Calculated properties

We ran HISS on near-interfacial V_O in an amorphous HfO$_2$/In$_3$GaZn$_2$O$_8$ bilayer, both layers amorphous (0.4 Å into the amorphous HfO2 from interface 1, at a site bonded to 2 Hf + 1 In + 1 Zn) (remark: one site in one model; includes a wider rearrangement of the stack; not converged with the cell's size; a lower structure may be missing; the same calculation in HSE06 missed its lab check) and found that its defect level (+2/0) above E$_V$ of a-In$_3$GaZn$_2$O$_8$ is 2.63 eV.
When near-interfacial V_O in an amorphous Al$_2$O$_3$/In$_3$GaZn$_2$O$_8$ bilayer, both layers amorphous (1.4 Å into the amorphous In3GaZn2O8 from interface 2, at a site bonded to 1 Ga + 2 In + 1 Zn) is calculated with TASK (remark: one site in one model; a metastable level in HSE06; the glass itself may hold the carrier; not converged with the cell's size; a lower structure may be missing; the same calculation in HSE06 missed its lab check), the defect level (+2/+1) above E$_V$ of a-In$_3$GaZn$_2$O$_8$ is 1.64 eV.